First-principles data

rev-vdW-DF2 run on reaction RhO(MeCp)* → Rh(MeCp)* + O* on Rh(211) (remark: this method missed its lab check) finished: activation barrier relative to the adsorbed reactant = 0.09 eV
r2SCAN+rVV10//rev-vdW-DF2 run on the reaction BO* → B* + O* on Al-terminated θ-CuAl2(001) (remark: the same calculation in rev-vdW-DF2 missed its lab check) finished: activation barrier relative to the adsorbed reactant = 0.55 eV
r2SCAN+rVV10//rev-vdW-DF2 run on H atom transfer from adsorbed SiH2CH2CHCH2 to the Si-terminated CoSi2(111) surface, leaving SiHCH2CHCH2* (remark: the same calculation in rev-vdW-DF2 missed its lab check) finished: activation barrier relative to the adsorbed reactant = 0.31 eV
rev-vdW-DF2 run on reaction Mo(CH2CHCH2)Cp(CO)2* → Mo(CH2CHCH)Cp(CO)2* + H* on Mo(110) precovered with 1.1 (Cp) per nm², 1.75 nm² cell (remark: this method missed its lab check on clean surfaces' barriers; it may split as it lands) finished: activation barrier relative to the adsorbed reactant = 0.59 eV
rev-vdW-DF2 run on reaction CO* → C* + O* on Si-terminated MnP-type RhSi(011) (axes b < a < c) (remark: this method missed its lab check; a much lower path may exist) finished: activation barrier relative to the adsorbed reactant = 2.48 eV, E_TS relative to the gas-phase reactant = 1.20 eV
optB88-vdW//rev-vdW-DF2 run on MoF6(ads) → MoF5(ads) + F(ads) on hexagonal MoSi2(10-11) (Si termination) (remark: the same calculation in rev-vdW-DF2 missed its lab check; the surface itself rearranges) finished: activation barrier relative to the adsorbed reactant = 0.62 eV, E_TS relative to the gas-phase reactant = -1.52 eV
rev-vdW-DF2 run on dissociation of adsorbed CH3CCHCCH3 into adsorbed CH3CCHCCH2 and H on the Co/Si-terminated CoSi(100) surface (remark: this method missed its lab check) finished: activation barrier relative to the adsorbed reactant = 0.42 eV
RPBE//rev-vdW-DF2 run on surface step cyclo[CH(SiCl2)CHCHCHCH]* → (Cp)* + SiCl2* on the Ru/Si-terminated CsCl-type RuSi(110) surface finished: activation barrier relative to the adsorbed reactant = 0.86 eV
r2SCAN+rVV10//rev-vdW-DF2 run on dissociation of adsorbed CH3CN into adsorbed CH3C and N on the Al/Ni-terminated NiAl(110) surface (remark: the same calculation in rev-vdW-DF2 missed its lab check) finished: activation barrier relative to the adsorbed reactant = 1.66 eV, E_TS relative to the gas-phase reactant = 0.28 eV
RPBE//rev-vdW-DF2 run on CF2O* dissociation to CFO* + F* at the (0001) surface of cobalt (remark: the reactant is unbound in this method, so this means little) finished: activation barrier relative to the adsorbed reactant = 0.13 eV
rev-vdW-DF2 run on *SiCl3OCH(CH3)2 → *SiCl2OCH(CH3)2 + *Cl on C54-TiSi2(111) (Si-terminated) (remark: this method missed its lab check) finished: activation barrier relative to the adsorbed reactant = 0.70 eV, E_TS relative to the gas-phase reactant = 0.12 eV
RPBE//rev-vdW-DF2 run on NH2NH* dissociation to NHNH* + H* at the (10-11) surface of ruthenium finished: activation barrier relative to the adsorbed reactant = 0.91 eV
RPBE//rev-vdW-DF2 run on the reaction Mo(NH3)F4* → Mo(NH3)F3* + F* on Mo/N-terminated β-Mo2N(001) finished: activation barrier relative to the adsorbed reactant = 1.05 eV
optB88-vdW//rev-vdW-DF2 run on the reaction cyclo[CCCHCHCHCH]* → cyclo[CCCCHCHCH]* + H* on Al-terminated RuAl(100) (remark: the same calculation in rev-vdW-DF2 missed its lab check) finished: activation barrier relative to the adsorbed reactant = 1.81 eV
r2SCAN+rVV10//rev-vdW-DF2 run on reaction CH3CO(a) → CH2CO(a) + H(a) on IrSi(011), Si termination, b < a < c axis convention (remark: the same calculation in rev-vdW-DF2 missed its lab check) finished: activation barrier relative to the adsorbed reactant = 1.05 eV
rev-vdW-DF2 run on fragmentation Ta(NH3)I4(a) → TaI4(a) + NH3(a) on (10-11)-oriented ε-TaN with nitrogen termination (remark: this method missed its lab check) finished: activation barrier relative to the adsorbed reactant = 0.55 eV